DFT results

1. CaMgGa3 in Cmcm: DFT (r2SCAN) nearest-neighbour spacing d(Ga–Ga) 2.43 Å, minimum Mg–Ga interatomic distance 2.71 Å, minimum Ca–Ga interatomic distance 3.22 Å
2. CrBO3 (chromium orthoborate) in R-3c: r2SCAN+U shear modulus μ 125 GPa, tensile modulus 314 GPa, transverse contraction ratio 0.26, ρ 4.24 g/cm3, K 207 GPa, A^U 0.62
3. TlRaIO6 in P312: DFT (r2SCAN) me* in the ab plane 0.40 m₀, electron effective mass along c 0.56 m₀
4. Gd4IrCd in F-43m: DFT (r2SCAN) shear modulus μ 28.6 GPa, tensile modulus 74.4 GPa, transverse contraction ratio 0.30, ρ 9.58 g/cm3, K 61.4 GPa, A^U 0.01
5. NaNi(SO4)F in C2/c: hybrid DFT (HSE06) max abs(m) in Ni atomic spheres 1.73 Bohr magnetons
6. Ba6Bi3O in Cmc21: r2SCAN+rVV10 shear modulus μ 7.0 GPa, tensile modulus 19.0 GPa, transverse contraction ratio 0.36, ρ 5.37 g/cm3, K 22.8 GPa, A^U 0.88
7. Pa(SeO3)2F in C2/c: DFT (r2SCAN) Pa-site Vzz -17.1 ×10²¹ V/m², EFG asymmetry parameter η at the Pa site 0.43, Se-site Vzz -35.4 ×10²¹ V/m², EFG asymmetry parameter η at the Se site 0.25, F-site Vzz 4.16 ×10²¹ V/m², EFG asymmetry parameter η at the F site 0.52
8. Na3Bi3USe8 in R-3m: r2SCAN+rVV10 enthalpy of formation -0.97 eV/atom